DFT results

AsIn6P3Sb2 [No. 156] by r2SCAN+D3(BJ)-ATM+SOC -> formation energy per atom -0.27 eV atom⁻¹
Ni4SbSc [No. 216] by HSE06 hybrid DFT (remark: doubtful: it includes the strain energy of another functional's geometry) -> formation energy per atom -0.34 eV atom⁻¹
Y3PtZn3Si2 [P-62m] by vdW-DF-cx (remark: doubtful: it includes the strain energy of another functional's geometry) -> formation energy per atom -0.80 eV atom⁻¹
Ga3Ge2IrMg3 [No. 189] by rVV10 -> formation energy per atom -0.25 eV atom⁻¹
HfO8SiTi2 [No. 35] by MACE-MPA-0 (machine-learned potential) -> formation energy per atom -3.14 eV atom⁻¹
CdIn4Sb4Se [No. 160] by DFT (PBEsol) -> formation energy per atom -0.16 eV atom⁻¹
Ca2ScAuO6 [Fm-3m] by HSE06 hybrid DFT -> formation energy per atom -1.98 eV atom⁻¹
C5Ta2W3 [No. 187] by r2SCAN+SOC -> formation energy per atom -0.25 eV atom⁻¹
Al2CuTi3 [No. 123] by r2SCAN+SOC -> formation energy per atom -0.33 eV atom⁻¹
Ca3GaO [No. 221] by r2SCAN meta-GGA -> formation energy per atom -1.51 eV atom⁻¹
BC3Nb2Ta2W4 [No. 8] by HSE06 hybrid DFT -> formation energy per atom -0.41 eV atom⁻¹
Ag5AuTi2 [No. 65] by SevenNet-l3i5 (machine-learned potential) -> formation energy per atom 0.01 eV atom⁻¹